First-principles data

1. defect of charge +2 consisting of holes self-trapped as a peroxide in non-crystalline InGaZnO$_{4}$, on atoms up to a few Å from a valence-band-edge O atom initially bound to Zn at 1.87 and 1.90 Å and to In at 2.06 Å: HSE06 (relaxed in HSE06) (remark: a learned potential made the glass; not checked against measurements, and a related check on crystals missed; one site in one model) transition level (2+/0) below E$_{c}$ 1.95 eV, transition level (2+/0) above E$_{v}$ 0.68 eV
2. O_i in a-In-Ga-Zn-O (In:Ga:Zn = 5:1:3), at a site where it rests at charge 0 as a peroxide ion, with O bonded to Zn at 2.02 Å, Zn at 2.03 Å, In at 2.40 Å, and O bonded to In at 2.13 Å, In at 2.14 Å: HISS (remark: a learned potential made the glass; not checked against measurements, and a related check on crystals missed; one site in one model; includes a lasting rearrangement of the glass) transition level (0/2-) below E$_{c}$ 1.19 eV, transition level (0/2-) above E$_{v}$ 1.77 eV
3. interstitial O in amorphous In-Ga-Zn oxide (In:Ga:Zn = 10:1:1), at a site where it rests at charge 0 as a peroxide ion, with O bonded to In at 2.29 Å, In at 2.37 Å, and O bonded to Zn at 2.07 Å, In at 2.18 Å, In at 2.30 Å: HSE06 (relaxed in HSE06) (remark: a learned potential made the glass; not checked against measurements, and a related check on crystals missed; the RPA puts such levels lower in energy; one site in one model) transition level (0/2-) below E$_{c}$ 0.68 eV
4. copper on the boron site in freestanding monolayer h-BN: r²SCAN+rVV10 (remark: the conduction band edge is a weakly bound state; such values missed their lab check) acceptor level (0/-) below E$_{c}$ 2.56 eV
5. self-trapped holes (a peroxide at charge +2) in amorphous Ga2O3, on atoms within a few Å of an O site at the top of the valence band, originally bonded to Ga at 1.87 Å, Ga at 1.98 Å, Ga at 2.07 Å: r2SCAN (remark: a learned potential made the glass; not checked against measurements, and a related check on crystals missed; one site in one model) transition level (2+/0) below E$_{c}$ 1.98 eV, transition level (2+/0) above E$_{v}$ 0.31 eV
6. self-trapped holes (a peroxide at charge +2) in amorphous In-Ga oxide (In:Ga = 1:2), on atoms within a few Å of an O site at the top of the valence band, originally bonded to In at 2.02 Å, In at 2.08 Å, In at 2.12 Å: HSE06 (remark: a learned potential made the glass; not checked against measurements, and a related check on crystals missed; one site in one model) transition level (2+/0) below E$_{c}$ 1.91 eV, transition level (2+/0) above E$_{v}$ 1.05 eV